## ScInAlN<sub>3</sub> [P3m1]
DFT-LDA results
harmonic mean of the directional hole effective masses: 0.705 m_e
Voigt–Reuss–Hill shear modulus: 134.8 GPa
isotropic Young's modulus in the Voigt–Reuss–Hill (VRH) scheme: 337.5 GPa
second-order elastic constant C<sub>11</sub>: 428.2 GPa
second-order elastic constant C<sub>12</sub>: 142.6 GPa

## Pb<sub>2</sub>TiSnO<sub>6</sub> [Pmm2]
GGA-PBEsol results
harmonic mean of the directional hole effective masses: 0.565 m_e

## germanium monosulfide, ultrathin sheet, on the lattice of GeSe
WC results
harmonic mean of the directional hole effective masses: 0.312 m_e

## NaMgAlSe<sub>3</sub> [C2/c]
r2SCAN meta-GGA results
remark: doubtful
harmonic mean of the directional hole effective masses: 0.737 m_e

## LiAgTa<sub>2</sub>O<sub>6</sub> [R3], -1.5% biaxial strain in the (0001) plane, other dimensions held
GGA-PBE results
remark: doubtful
harmonic mean of the directional hole effective masses: 1.859 m_e

## Pb2HfZrO6 [P4/mmm]
DFT-LDA results
remark: doubtful
harmonic mean of the directional hole effective masses: 1.608 m_e

## Pb<sub>3</sub>ZrTi<sub>2</sub>O<sub>9</sub> [P4mm], +0.5% uniaxial strain along [001]
PW91 results
harmonic mean of the directional hole effective masses: 0.493 m_e

## Al<sub>3</sub>PAs<sub>2</sub> [P3m1]
DFT-LDA results
harmonic mean of the directional hole effective masses: 0.270 m_e
Voigt–Reuss–Hill shear modulus: 44.86 GPa
isotropic Young's modulus in the Voigt–Reuss–Hill (VRH) scheme: 113.1 GPa
second-order elastic constant C<sub>11</sub>: 147.2 GPa
second-order elastic constant C<sub>12</sub>: 49.22 GPa

## titanium dioxide-II, +1.6% uniaxial strain along [001]
LAK results
harmonic mean of the directional hole effective masses: 1.064 m_e
energy relative to the unstrained structure: 2.017 meV atom⁻¹
uniaxial stress σ (positive in tension): 4.599 GPa
expt.: unstrained TiO2 (anatase, I41/amd): hole mass = 0.8 m_e

## Pb<sub>4</sub>SSe<sub>3</sub> [Imma]
PW91 results
remark: doubtful: the gap is so narrow that the bands may be inverted
harmonic mean of the directional hole effective masses: 0.100 m_e

## Mg<sub>4</sub>ZnSe<sub>5</sub> [C2/m]
GGA-PBEsol results
harmonic mean of the directional hole effective masses: 0.535 m_e

## Pb<sub>4</sub>Zr<sub>2</sub>Sb<sub>2</sub>O<sub>13</sub> [Imm2], at 3 GPa
GLLB-SC results
remark: doubtful
harmonic mean of the directional hole effective masses: 1.228 m_e

## InScO<sub>3</sub> [P3m1], -1.2% biaxial strain in the (11-20) plane
r2SCAN meta-GGA results
remark: doubtful
harmonic mean of the directional hole effective masses: 1.291 m_e

## alpha-NaAlO2 [R-3m], -0.5% uniaxial strain along [1-100]
GGA-PBE results
remark: doubtful
harmonic mean of the directional hole effective masses: 1.058 m_e

## SnGeSi<sub>2</sub>O<sub>8</sub> [Immm], at 12 GPa
mBJ results
harmonic mean of the directional hole effective masses: 1.500 m_e

## BaSrMg<sub>4</sub>Sb<sub>4</sub> [P-3m1]
GGA-PBE results
harmonic mean of the directional hole effective masses: 0.222 m_e